Computed values

| compound | space group | system | method | crystallographic density D_x [g/cm3] |
|---|---|---|---|---|
| Ag₂₃Hg(AsO₄)₇(SO₄) | P1 | nonmagnetic calculation | HSE06 | 6.45 |